1. trigonal S3TeW2 in P3m1: HSE06+D3(BJ) theoretical largest energy gap near the Fermi level 0.231 eV, theoretical electronic gap between occupied and empty levels 0.231 eV
2. β-tellurium monoiodide: HSE06+D3(BJ) theoretical largest energy gap near the Fermi level 1.349 eV, theoretical electronic gap between occupied and empty levels 1.349 eV [experiment: band gap 0.78 eV (β, single crystal, thermal gap from conductivity, electrical conductivity vs temperature)]
3. orthorhombic CdHg3S2Te2 in Amm2: PBEsol0 theoretical largest energy gap near the Fermi level 0.761 eV, theoretical electronic gap between occupied and empty levels 0.761 eV
4. monoclinic Br4KRb2Tl in P2/m, neutral potassium-on-rubidium antisite (site 2 of 2), 32-atom supercell: HSE theoretical largest energy gap near the Fermi level 4.734 eV, theoretical electronic gap between occupied and empty levels 4.734 eV